First-principles data

Formula; Space group; Method; Result
RbHf7N8; P-6m2; r2SCAN; "elongation of the Wulff polyhedron 1; largest {hkl} Wulff area fraction 73 %"
Sc2SbSe; P63/mmc; r2SCAN; "elongation of the Wulff polyhedron 1.28; particle flatness (Wulff model) 1; largest {hkl} Wulff area fraction 50 %; ⟨γ⟩_Wulff 0.83 J m-2; formation energy of a 5 nm nanoparticle -1.323 eV atom⁻¹; sphericity (Wulff construction) 0.93"
Ga7Rb2Te; Cmce, No. 64; r2SCAN+rVV10; "elongation of the Wulff polyhedron 1.02; particle flatness (Wulff model) 3.37; largest {hkl} Wulff area fraction 65 %; ⟨γ⟩_Wulff 0.27 J m-2; formation energy of a 5 nm nanoparticle -0.263 eV atom⁻¹; sphericity (Wulff construction) 0.70"
Sn2Zn7Na2As8; Pmmn, No. 59; r2SCAN+rVV10; "elongation of the Wulff polyhedron 1.03; particle flatness (Wulff model) 2.05; largest {hkl} Wulff area fraction 43 %; ⟨γ⟩_Wulff 0.60 J m-2; formation energy of a 5 nm nanoparticle -0.202 eV atom⁻¹; sphericity (Wulff construction) 0.85"
Os4Ho5Ge10; P4/mbm, No. 127; r2SCAN; "elongation of the Wulff polyhedron 1.03; particle flatness (Wulff model) 1; largest {hkl} Wulff area fraction 38 %; ⟨γ⟩_Wulff 1.42 J m-2; formation energy of a 5 nm nanoparticle -0.390 eV atom⁻¹; sphericity (Wulff construction) 0.97"
TiGd4O4Se4; C2/m, No. 12; r2SCAN; "elongation of the Wulff polyhedron 1.1; particle flatness (Wulff model) 1.62; largest {hkl} Wulff area fraction 33 %; ⟨γ⟩_Wulff 0.67 J m-2; formation energy of a 5 nm nanoparticle -2.781 eV atom⁻¹; sphericity (Wulff construction) 0.87"
CsTa26Nb4S4; I4/mmm; r2SCAN; "elongation of the Wulff polyhedron 1; particle flatness (Wulff model) 7.17; largest {hkl} Wulff area fraction 80 %; ⟨γ⟩_Wulff 0.63 J m-2; formation energy of a 5 nm nanoparticle -0.127 eV atom⁻¹; sphericity (Wulff construction) 0.52"